First-principles data

Crystal  System  Method  Remark  Mean Cl-Hf ICOHP (added Cl bonded to 1 Hf) [eV]  Mean Cl-Hf bond order ICOBI (added Cl bonded to 1 Hf)
a-HfO2 (6.7 OH/nm²) with 1.7 HCl/nm² adsorbed  1.20 nm² slab cell  r2SCAN+rVV10  a rebuilt layer, which a real surface needn't reach; from a provisional projection; one patch of a glass that a learned potential made  -4.14  0.63